First-principles data

* CdGeO3 [R-3c], +2% biaxial strain in the (0001) plane: WC CBM effective mass 0.16 m0
* scandium(III) chloride [R-3], +1.5% equibiaxial strain in (0001): r2SCAN+rVV10 (remark: without LO-TO splitting) ω_max(Γ) 350 cm-1
* BaCaZr2O6 [P4/mmm]: HSE06@PBE calculated VBM–CBM gap 5.13 eV
* TaW2 [Fmmm]: DFT-PBEsol average volume per atom 16.2 Å³/atom
* GeSi2O6 [C222], +1% biaxial strain in the (010) plane: rigid-ion Morse (force field) average volume per atom 15.0 Å³/atom
* PbGe2SiS5 [Cm]: DFT-PBE mean distance between the S site and its first-shell neighbors 2.343 angstrom
* Hf2ZrCN2 [I4/mmm]: DFT-PBEsol average volume per atom 11.8 Å³/atom
* wurtzite AlP [P63mc]: DFT-PBEsol elastic-constant Debye temperature TD 524.5 K [experiment: AlP (F-43m): Debye temperature 687 K (300 K)]
* rock-salt zinc(II) oxide, under uniaxial strain of +1% in the [110] direction: DFT-PBEsol wavenumber of the lowest-lying optical phonon at the Brillouin zone centre (negative if imaginary) 219.3 cm-1
* zirconium diselenide, two-dimensional structure, uniaxial strain of +6% in the sheet plane, transverse to the shortest primitive vector, no Poisson relaxation: DFT-PBEsol CBM depth below vacuum 5.15 eV
* Sn4S5Se3 [Cm], under uniaxial strain of +3% in the [010] direction: PET-OMAD-S+D3(BJ) (machine-learned potential) average volume per atom 22.1 Å³/atom
* fct CoPt: SCAN (remark: doubtful: it includes the strain energy of another functional's geometry) enthalpy of formation -0.25 eV atom⁻¹